Crystal, Space group, System, experiment, Theory, ΔH_f [eV per atom]
MgHgZn2S3Se, Cm, -, -, PET-OMat-S (machine-learned potential), -0.8
alpha-Bi2SeO5, Aem2, -, "formation enthalpy = -902.5 kJ/mol (298.15 K, determinations scatter widely, none recommended, solution calorimetry)", rVV10, -1.3
Re3Se2Te4, P3m1, -, -, r2SCAN+D3(BJ), 0.1
lead ruthenium oxide (PbRuO3), P63/mmc, -, -, DFT-r2SCAN, -1.1
Ba2SrCaSe3S, C2/m, C2/m order with 42% unlike pairs, -, DFT-HSE06, -2.2
SiSn, P63mc, -, -, DFT-r2SCAN, 0.2
InAlPSb, P3m1, -, -, DFT-PBEsol, -0.2
Ga2Ge3S3Te3, R3m, -, -, r2SCAN+rVV10, -0.2